Calculated properties

Q: What does SevenNet-l3i5 (machine-learned potential) give for MgCo2B2 (I4/mmm)?
A: The bulk modulus B is 177 GPa.

Q: What does PBEsol give for Sm3LaN4 (Pm-3m)?
A: The bulk modulus B is 132 GPa.

Task: estimate the PET-OMat-S (machine-learned potential) result for In3ScC2S2 (R-3m).
Answer: bulk modulus B 103 GPa

Q: What does PBEsol give for Al5NiCo2Ir2 (P2/m)?
A: The bulk modulus B is 209 GPa.

Task: estimate the EAM (force field) result for ordered Ta3W0.5Mo0.5 (I4/mmm).
Answer: bulk modulus B 209 GPa

Task: estimate the PET-OMat-S (machine-learned potential) result for MgInVCl6 (P312).
Answer: bulk modulus B 18 GPa

Task: estimate the PET-OMAD-S (machine-learned potential) result for ZnMgSi2Sb2As2 (C2).
Answer: bulk modulus B 56 GPa

Task: estimate the PBEsol result for Sn2Ni2ScLa (P-3m1).
Answer: bulk modulus B 96 GPa

Q: What does PET-MAD-S 1.6 (machine-learned potential) give for Al2Ga3PAs4 (Cm)?
A: The bulk modulus B is 68 GPa.

Q: What does r²SCAN give for KHI2 (I4/mcm)?
A: The bulk modulus B is 11 GPa.

Task: estimate the PBEsol result for Ca2Zr3O8 (C2/m).
Answer: bulk modulus B 123 GPa

Task: estimate the PET-OMat-S (machine-learned potential) result for W2InScO8 (P-3m1).
Answer: bulk modulus B 32 GPa

Task: estimate the MACE-MPA-0 (machine-learned potential) result for Fe3MnB4 (Pc).
Answer: bulk modulus B 222 GPa

Q: What does PET-MAD-S 1.6 (machine-learned potential) give for Au2AgPd5 (Cmmm)?
A: The bulk modulus B is 145 GPa.

Task: estimate the PET-OMAD-S (machine-learned potential) result for Nb5Ta6 (C2/m).
Answer: bulk modulus B 162 GPa

Q: What does PET-OMat-S (machine-learned potential) give for Zn4MnZr (F-43m)?
A: The bulk modulus B is 81 GPa.

Task: estimate the PBEsol result for MnLiCl3 (R-3).
Answer: bulk modulus B 35 GPa

Task: estimate the r²SCAN result for IrMnSi2 (C2/m).
Answer: bulk modulus B 268 GPa

Q: What does EAM (force field) give for Ti5Ni4Pd2Al (Imm2)?
A: The bulk modulus B is 120 GPa.

Task: estimate the PBEsol result for NbTa3Ti4C8 (C2/m).
Answer: bulk modulus B 300 GPa

Task: estimate the SevenNet-l3i5 (machine-learned potential) result for ZnMgSc6O2 (Fm-3m).
Answer: bulk modulus B 105 GPa

Task: estimate the PBEsol result for LaCsTe2 (P6_3/mmc).
Answer: bulk modulus B 26 GPa

Q: What does r²SCAN give for ordered BaSe0.5Te0.5 (Pmmn)?
A: The bulk modulus B is 34 GPa.

Q: What does EAM (force field) give for NiPt2CoFe2 (P4mm)?
A: The bulk modulus B is 187 GPa.

Q: What does LDA give for AlZn2AgS4 (I-42m)?
A: The bulk modulus B is 82 GPa.

Task: estimate the PBEsol result for GaYb (Pm-3m) (remark: doubtful: two programs disagree under PBEsol).
Answer: bulk modulus B 47 GPa

Task: estimate the PBEsol result for Al2AgLiS4 (I-4).
Answer: bulk modulus B 59 GPa

Q: What does PBEsol give for Ba2CN2Br2 (C2/m)?
A: The bulk modulus B is 36 GPa.

Experimentally, SrTiO3 (cubic perovskite, Pm-3m) has a bulk modulus of 174.2 GPa (calculated from measured elastic constants).
Task: estimate the HSE06 result for SrTiO3 (R3m).
Answer: bulk modulus B 147 GPa

Task: estimate the PBEsol result for V3AgS6 (R-3).
Answer: bulk modulus B 61 GPa

Task: estimate the PBEsol result for MgAl2Se2Te2 (C2).
Answer: bulk modulus B 33 GPa

Q: What does r²SCAN give for Ru2ZrGe2 (I4/mmm)?
A: The bulk modulus B is 182 GPa.